Computed values

| Compound | Space group | Method | Remark | Formation enthalpy [eV atom⁻¹] |
|---|---|---|---|---|
| PtWS2Se2 | C2/m | r²SCAN+rVV10 | - | -0.34 |
| BaCsF3 | R3c | LAK | doubtful: it includes the strain energy of another functional's geometry | -3.68 |
| CuAuZr2 | P4/mmm | OFR2 | - | -0.30 |
| AlGa2ZnBa | I-4m2 | HSE | doubtful: it includes the strain energy of another functional's geometry | -0.41 |
| SnGe7C4 | P3m1 | HSE | - | 0.66 |
| Al3In5N8 | Cm | r²SCAN | - | -0.59 |
| PdYLiGe | F-43m | LDA | - | -0.81 |
| Rh2TaMg | I4/mmm | vdW-DF-cx | - | -0.55 |
| Ca4NAsTe | Cmcm | LDA | - | -1.41 |
| Zn2Si | P-3m1 | rSCAN | - | 0.28 |
| Al4NAs2P | R3m | PET-OMat-S (machine-learned potential) | - | -0.47 |
| Sn2TiTe6 | R-3 | mBEEF | doubtful: it includes the strain energy of another functional's geometry | -0.26 |
| Sc4TiO4 | I4/m | r²SCAN | - | -2.74 |
| In2BiTe | R-3m | PET-OMat-S (machine-learned potential) | - | -0.11 |
| Zn5MgS4Te2 | P3m1 | r²SCAN+SOC | doubtful: it includes the strain energy of another functional's geometry | -0.83 |
| Ga2C | P-3m1 | r²SCAN-L | - | 0.53 |